Task: estimate the PBEsol result for RuNi2Si in Fm-3m.
Answer: computed band gap 0.00 eV